Calculations on the band of the O-H stretch of OH bonded to Si (one mode per cell) at the reacting site before the step O-SiMe3* + GaMe3 → O-GaMe2* + SiMe4 (earlier: SiMe3(NMe2) binds at O-H and loses NMe2 as HNMe2) on Q³ α-cristobalite SiO2(101) surface (4.9 SiOH nm⁻²) (slab model with a cell area of 1.6 nm²) with GGA-PBEsol yield an average bond length for the stretching mode of 0.975 Å.